Calculated properties

Task: estimate the GGA-PBEsol result for the neutral indium self-interstitial (In$_\text{i}$) in Ir$_{2}$InO$_{6}$ (#162) (27-atom cell).
Answer: density of electronic states g(E) within roughly 0.4 eV on either side of the Fermi level 0.535 states/eV per atom, net spin magnetisation per cell 0.000 μB and largest local magnetic moment (spin contribution) 0.000 μB

Q: What does r²SCAN give for vanadium incorporated on the platinum sublattice (next to 5 S and 1 Se) in ordered PtS$_{0.75}$Se$_{0.75}$Te$_{0.5}$ (#1) (1 in 8)?
A: The density of electronic states g(E) within roughly 0.4 eV on either side of the Fermi level is 0.284 states/eV per atom, the DOS spin polarization near E$_{F}$ is 20.82 %, the net spin magnetisation per cell is 2.129 μB and the largest local magnetic moment (spin contribution) is 1.982 μB.

Task: estimate the r2SCAN+SOC result for gallium incorporated on the copper sublattice (GaCu) in tetragonal SrCuO$_{2}$ (1 in 8).
Answer: density of electronic states g(E) within roughly 0.4 eV on either side of the Fermi level 0.153 states/eV per atom

Task: estimate the LDA result for Cu$_{2}$NiGeO$_{5}$ (#12).
Answer: density of electronic states g(E) within roughly 0.4 eV on either side of the Fermi level 0.504 states/eV per atom, DOS spin polarization near E$_{F}$ -14.04 % and largest local magnetic moment (spin contribution) 1.471 μB